DFT results

Calculations on the reaction N-H* + HfCp(NMe2)3 → N-Hf(C5H5)(NMe2)2* + HNMe2 (HfCp(NMe2)3 = (cyclopentadienyl)tris(dimethylamido)hafnium) at a full inhibitor layer of pivalic acid (bound by tBuCOOH + NH2* → C5H9O2* + NH3; 3.4 per nm²) on amorphous Si3N4 with 4.3 NH2 and 4.3 NH per nm² (1.16 nm² cell, gas at 10 Pa) with transition-state theory on ωB97M-V//r2SCAN+rVV10 (remark: not checked against measurements; from a constrained structure, not a true saddle; its edge-sharing tetrahedra may be unusually reactive; one patch of a glass that a learned potential made; the final products' energy is unknown; the slab has a lower form; with estimated vibrations) yield a log10 of the net rate per site in s⁻¹, ignoring competing reactions (150 °C) of -114.1, a log10 of the net rate per site in s⁻¹, ignoring competing reactions (250 °C) of -93.1 and a log10 of the net rate per site in s⁻¹, ignoring competing reactions (350 °C) of -78.9.

Calculations on the reaction Ta(NMe2)5 → Ta(NMe2)4* + NMe2* (Ta(NMe2)5 = pentakis(dimethylamido)tantalum) at a full inhibitor layer of (dimethylamino)trimethylsilane (bound by SiMe3(NMe2) → SiC5H14N* + ½ H2; 1.9 per nm²) on bare ruthenium(0001) (surface cell area 1.57 nm², p = 10 Pa) with transition-state theory on rev-vdW-DF2//r2SCAN+rVV10 (remark: not checked against measurements; a product has no bond to the surface, and might desorb; the inhibitors move aside, over an unknown barrier; the product can fall back, so it assumes a further step that takes 1 s; with estimated vibrations) yield a log10 of the net rate per site in s⁻¹, ignoring competing reactions (150 °C) of -31.8, a log10 of the net rate per site in s⁻¹, ignoring competing reactions (250 °C) of -27.0 and a log10 of the net rate per site in s⁻¹, ignoring competing reactions (350 °C) of -23.8.

Calculations on the reaction O-H* + BuCCH → O-(BuCCH·H)* (BuCCH = 1-hexyne) on a-SiO2 slab with 4.1 surface OH per nm² (surface cell area 1.45 nm², p = 10 Pa) with transition-state theory on r2SCAN+rVV10 (remark: this method missed its lab check on sticking probabilities; one patch of a glass that a learned potential made; the slab has a lower form) yield a log10 of the net rate per site in s⁻¹, ignoring competing reactions (150 °C) of -7.3, a log10 of the net rate per site in s⁻¹, ignoring competing reactions (250 °C) of -6.2, a log10 of the net rate per site in s⁻¹, ignoring competing reactions (350 °C) of -5.4 and a log10 of the net rate per site in s⁻¹, ignoring competing reactions (450 °C) of -4.9.

With transition-state theory on optB88-vdW//r2SCAN+rVV10, we obtain for the reaction [C5H7O2]* + Mo(C6H6)2 → [C5H7O2]Mo(C6H6)* + C6H6 at a full inhibitor layer of acetylacetone (enol) (bound by Hacac → C5H7O2* + ½ H2; 2.7 per nm²) on bare tungsten(110) (surface cell area 1.48 nm², p = 10 Pa) (remark: not checked against measurements; a spectator ligand has slipped on or left its metal; a structure isn't fully relaxed; from a constrained structure, not a true saddle; with estimated vibrations) a log10 of the net rate per site in s⁻¹, ignoring competing reactions (150 °C) of -15.8, a log10 of the net rate per site in s⁻¹, ignoring competing reactions (250 °C) of -13.1 and a log10 of the net rate per site in s⁻¹, ignoring competing reactions (350 °C) of -11.2.

With transition-state theory on optB88-vdW//r2SCAN+rVV10, we obtain for the reaction MoCl5 → MoCl4* + Cl* at a full inhibitor layer of isopropanol (bound by iPrOH → C3H7O* + ½ H2; 3.9 per nm²) on bare molybdenum(110) (surface cell area 1.54 nm², p = 10 Pa) (remark: not checked against measurements; other bonds change too; the inhibitors move aside, over an unknown barrier; the product can fall back, so it assumes a further step that takes 1 s; with estimated vibrations) a log10 of the net rate per site in s⁻¹, ignoring competing reactions (250 °C) of 2.2, a log10 of the net rate per site in s⁻¹, ignoring competing reactions (400 °C) of 1.7 and a log10 of the net rate per site in s⁻¹, ignoring competing reactions (550 °C) of 1.4.

With transition-state theory on ωB97M-V//r2SCAN+rVV10, we obtain for the reaction O-H* + Hf(OtBu)4 → O-Hf(OtBu)3* + tBuOH (Hf(OtBu)4 = tetrakis(tert-butoxo)hafnium) at a full inhibitor layer of aniline (bound by aniline + OH* → C6H6N* + H2O; 4.2 per nm²), less one molecule per cell, on a-HfO2 slab with 6.7 surface OH per nm² (surface cell area 1.19 nm², p = 10 Pa) (remark: not checked against measurements; a surface atom is drawn up, over an unknown barrier; an unconfirmed saddle; crowded by its periodic images; one patch of a glass that a learned potential made; with estimated vibrations) a log10 of the net rate per site in s⁻¹, ignoring competing reactions (150 °C) of -9.1, a log10 of the net rate per site in s⁻¹, ignoring competing reactions (250 °C) of -8.3 and a log10 of the net rate per site in s⁻¹, ignoring competing reactions (350 °C) of -7.9.

With transition-state theory on r2SCAN+rVV10, we obtain for the reaction Ge2H6 → GeH3* + GeH3* on p(2×2) asymmetric-dimer structure of clean Ge(100) (surface cell area 1.28 nm², p = 10 Pa) (remark: this method missed its lab check on sticking probabilities; a lower path may exist; other bonds change too; the product can fall back, so it assumes a further step that takes 1 s; with estimated vibrations) a log10 of the net rate per site in s⁻¹, ignoring competing reactions (150 °C) of -5.5, a log10 of the net rate per site in s⁻¹, ignoring competing reactions (250 °C) of -6.6, a log10 of the net rate per site in s⁻¹, ignoring competing reactions (350 °C) of -7.3 and a log10 of the net rate per site in s⁻¹, ignoring competing reactions (450 °C) of -7.8.

With transition-state theory on optB88-vdW//r2SCAN+rVV10, we obtain for the reaction Ru(tmm)(CO)3 → Ru(tmm)(CO)2* + CO (Ru(tmm)(CO)3 = tricarbonyl(trimethylenemethane)ruthenium) at a full inhibitor layer of acetylacetone (enol) (bound by Hacac + OH* → C5H7O2* + H2O; 2.8 per nm²), less one molecule per cell, on Cu2O(100) with 5.6 bridging OH per nm² (a model of copper's native oxide) (1.43 nm² cell, gas at 10 Pa) (remark: not checked against measurements; from a constrained structure, not a true saddle; with estimated vibrations) a log10 of the net rate per site in s⁻¹, ignoring competing reactions (150 °C) of -13.1, a log10 of the net rate per site in s⁻¹, ignoring competing reactions (250 °C) of -10.9 and a log10 of the net rate per site in s⁻¹, ignoring competing reactions (350 °C) of -9.3.

Calculations on the reaction O-H* + Hf(NMe2)4 → O-Hf(NMe2)3* + HNMe2 (Hf(NMe2)4 = tetrakis(dimethylamido)hafnium) at a full inhibitor layer of aniline (bound by aniline + OH* → C6H6N* + H2O; 3.6 per nm²), less one molecule per cell, on wurtzite-type CoO(0001) surface with a bridging OH coverage of 5.7 nm⁻² (model of the native oxide of Co) (surface cell area 1.40 nm², p = 10 Pa) with transition-state theory on optB88-vdW//r2SCAN+rVV10 (remark: not checked against measurements; other bonds change too; the reference layer relaxed to a lower form; this method nearly closes the oxide's gap; with estimated vibrations) yield a log10 of the net rate per site in s⁻¹, ignoring competing reactions (150 °C) of -2.2, a log10 of the net rate per site in s⁻¹, ignoring competing reactions (250 °C) of -2.8 and a log10 of the net rate per site in s⁻¹, ignoring competing reactions (350 °C) of -3.2.

With transition-state theory on rev-vdW-DF2//r2SCAN+rVV10, we obtain for the reaction O-H* + HfCpCl3 → O-Hf(C5H5)Cl2* + HCl (HfCpCl3 = trichloro(cyclopentadienyl)hafnium) on native oxide of tungsten, modeled as amorphous WO3 with 4.1 OH per nm² (surface cell area 1.46 nm², p = 10 Pa) (remark: this method missed its lab check on sticking probabilities; a lower path may exist; one patch of a glass that a learned potential made) a log10 of the net rate per site in s⁻¹, ignoring competing reactions (150 °C) of 2.5, a log10 of the net rate per site in s⁻¹, ignoring competing reactions (250 °C) of 1.4, a log10 of the net rate per site in s⁻¹, ignoring competing reactions (350 °C) of 0.8 and a log10 of the net rate per site in s⁻¹, ignoring competing reactions (450 °C) of 0.3.

With transition-state theory on ωB97M-V//r2SCAN+rVV10, we obtain for the reaction [C2H3O2]* + MoO2Cl2 → Cl* + [C2H3O2]MoO2Cl* at a full inhibitor layer of acetic acid (bound by AcOH + OH* → C2H3O2* + H2O; 3.9 per nm²) on a-Ta2O5 slab with 4.7 surface OH per nm² (surface cell area 1.27 nm², p = 10 Pa) (remark: not checked against measurements; a lower path may exist; from a constrained structure, not a true saddle; in the adsorbed product the ligand only bridges to the surface; one patch of a glass that a learned potential made; the product can fall back, so it assumes a further step that takes 1 s; the reference layer relaxed to a lower form; the slab has a lower form; the top may be a constrained point on the way into the layer; with estimated vibrations) a log10 of the net rate per site in s⁻¹, ignoring competing reactions (250 °C) of -5.0, a log10 of the net rate per site in s⁻¹, ignoring competing reactions (400 °C) of -7.2 and a log10 of the net rate per site in s⁻¹, ignoring competing reactions (550 °C) of -8.6.

With transition-state theory on r2SCAN+rVV10, we obtain for the reaction Hf(MeCp)2Me2 → Hf(MeCp)2Me* + Me* (Hf(MeCp)2Me2 = dimethylbis(methylcyclopentadienyl)hafnium) on bare platinum(111) (surface cell area 1.07 nm², p = 10 Pa) (remark: this method missed its lab check on sticking probabilities; a lower, reacted state exists; its electronic state is in doubt; with estimated vibrations) a log10 of the net rate per site in s⁻¹, ignoring competing reactions (150 °C) of 4.1, a log10 of the net rate per site in s⁻¹, ignoring competing reactions (250 °C) of 4.1, a log10 of the net rate per site in s⁻¹, ignoring competing reactions (350 °C) of 4.0 and a log10 of the net rate per site in s⁻¹, ignoring competing reactions (450 °C) of 4.0.

With transition-state theory on rev-vdW-DF2//r2SCAN+rVV10, we obtain for the reaction [C5H9O2]* + Mo(CO)6 → [C5H9O2]Mo(CO)5* + CO at a full inhibitor layer of pivalic acid (bound by tBuCOOH + OH* → C5H9O2* + H2O; 3.6 per nm²) on a-Al2O3 slab with 7.2 surface OH per nm² (surface cell area 1.11 nm², p = 10 Pa) (remark: not checked against measurements; one patch of a glass that a learned potential made; the slab has a lower form; with estimated vibrations) a log10 of the net rate per site in s⁻¹, ignoring competing reactions (150 °C) of -20.3, a log10 of the net rate per site in s⁻¹, ignoring competing reactions (250 °C) of -16.5 and a log10 of the net rate per site in s⁻¹, ignoring competing reactions (350 °C) of -13.9.

Calculations on the reaction HfCp(NMe2)3 → C11H22HfN3* + H* (by C-H scission; HfCp(NMe2)3 = (cyclopentadienyl)tris(dimethylamido)hafnium) at a full inhibitor layer of 3-hexyne (bound by hexyne → C6H9* + ½ H2; 2.7 per nm²) on bare copper(111) (surface cell area 1.48 nm², p = 10 Pa) with transition-state theory on optB88-vdW//r2SCAN+rVV10 (remark: not checked against measurements; a product has no bond to the surface, and might desorb; an unconfirmed saddle; assumes that the H is carried off; the inhibitors move aside, over an unknown barrier; with estimated vibrations) yield a log10 of the net rate per site in s⁻¹, ignoring competing reactions (150 °C) of -10.3, a log10 of the net rate per site in s⁻¹, ignoring competing reactions (250 °C) of -8.8 and a log10 of the net rate per site in s⁻¹, ignoring competing reactions (350 °C) of -7.8.

Calculations on the reaction N-H* + GeCl4 → N-GeCl3* + HCl on NH2/OH/NH-terminated amorphous Si2N2O (1.7, 3.4 and 3.4 groups/nm², respectively) (surface cell area 1.18 nm², p = 10 Pa) with transition-state theory on ωB97M-V//r2SCAN+rVV10 (remark: r2SCAN+rVV10 missed its lab check on sticking probabilities; includes a surface proton's move; its edge-sharing tetrahedra may be unusually reactive; one patch of a glass that a learned potential made; the slab has a lower form) yield a log10 of the net rate per site in s⁻¹, ignoring competing reactions (150 °C) of -2.3, a log10 of the net rate per site in s⁻¹, ignoring competing reactions (250 °C) of -2.1, a log10 of the net rate per site in s⁻¹, ignoring competing reactions (350 °C) of -1.9 and a log10 of the net rate per site in s⁻¹, ignoring competing reactions (450 °C) of -1.7.

With transition-state theory on rev-vdW-DF2//r2SCAN+rVV10, we obtain for the reaction [C6H6N]* + MoCl5 → Cl* + [C6H6N]MoCl4 at a full inhibitor layer of aniline (bound by aniline + OH* → C6H6N* + H2O; 2.3 per nm²), less one molecule per cell, on hydroxylated monoclinic ZrO2 (-111) surface with a bridging OH density of 4.5 nm⁻² (surface cell area 1.33 nm², p = 10 Pa) (remark: not checked against measurements; in the adsorbed product the ligand only bridges to the surface; its electronic state is in doubt; no saddle was found; other bonds change too; the products lie above the transition state; with estimated vibrations) a log10 of the net rate per site in s⁻¹, ignoring competing reactions (250 °C) of 4.1, a log10 of the net rate per site in s⁻¹, ignoring competing reactions (400 °C) of 4.1 and a log10 of the net rate per site in s⁻¹, ignoring competing reactions (550 °C) of 4.0.

Calculations on the reaction RuO4 → RuO3* + O* at a full inhibitor layer of isopropanol (bound by iPrOH → C3H7O* + ½ H2; 5.0 per nm²), less one molecule per cell, on bare TiN(100) (1.78 nm² cell, gas at 10 Pa) with transition-state theory on optB88-vdW//r2SCAN+rVV10 (remark: not checked against measurements; from a constrained structure, not a true saddle; its electronic state is in doubt; other bonds change too; with estimated vibrations) yield a log10 of the net rate per site in s⁻¹, ignoring competing reactions (150 °C) of 4.3, a log10 of the net rate per site in s⁻¹, ignoring competing reactions (250 °C) of 4.3 and a log10 of the net rate per site in s⁻¹, ignoring competing reactions (350 °C) of 4.2.

Calculations on the reaction MoCl5 → MoCl5* (between the inhibitors) at a full inhibitor layer of acetylacetone (enol) (bound by Hacac → C5H7O2* + ½ H2; 2.7 per nm²) on bare cobalt(0001) (surface cell area 1.47 nm², p = 10 Pa) with transition-state theory on optB88-vdW//r2SCAN+rVV10 (remark: not checked against measurements; each molecule is taken to wait as the bound ion; from a constrained structure, not a true saddle; other bonds change too; the adsorbed precursor is ionized, so this holds only at about one per cell; the inhibitors move aside, over an unknown barrier; the product can fall back, so it assumes a further step that takes 1 s; the top may be a constrained point on the way into the layer; with estimated vibrations) yield a log10 of the net rate per site in s⁻¹, ignoring competing reactions (250 °C) of -8.0, a log10 of the net rate per site in s⁻¹, ignoring competing reactions (400 °C) of -4.6 and a log10 of the net rate per site in s⁻¹, ignoring competing reactions (550 °C) of -5.6.